Calculated properties

* cubic diamond (C), pair made of substitutional B and substitutional Be, charge -1, atom: C with 3 C at 1.50 to 1.54 Å and 1 Be at 1.60 Å, 1.6 Å from the defect: HSE06 ΔSCF on r2SCAN geometries (remark: such values missed their lab check; one k-point can split like atoms by about 0.3 eV) C 1s core-level binding energy shift from the defect-free crystal -2.99 eV
* otherwise Cl-covered Si(001)-2×1, reaction F* + H* → HF(g) (recombinative desorption) at the two atoms of one dimer (Ge-F and Ge-H), 2.36 nm² cell: RPBE//r2SCAN+rVV10 (remark: r2SCAN+rVV10 missed its lab check on barriers) activation energy E_a 1.64 eV, activation barrier for the reverse reaction, starting from the adsorbed products 0.51 eV
* monoclinic HfO2, pair made of a Sc-for-Hf substitution and an O-site vacancy, O site with Hf coordination number 4 and average bond distance 2.20 Å, supercell moment 0 μB for charge -1, 1 μB for charge -2: r2SCAN (remark: the pair isn't bound at some charges; one charge would lose its carrier to a band; this method missed its lab check) (-2/-1) thermodynamic transition level above the valence band edge 4.70 eV, (-2/-1) thermodynamic transition level below the conduction band edge -0.12 eV
* the reaction IrH(PF3)4* → IrH(PF3)3* + PF3* on Ir(111) precovered with 5.0 O per nm², 1.61 nm² cell: rev-vdW-DF2 (remark: the saddle is mainly another motion than the bond's breaking) Ir-P separation at the saddle point for the dissociating bond 2.51 Å, magnitude of the TS imaginary frequency with the slab atoms held fixed 65 cm-1, transition-state net Bader charge of the adsorbate 0.10 e, change in forward activation energy on including zero-point energy -0.03 eV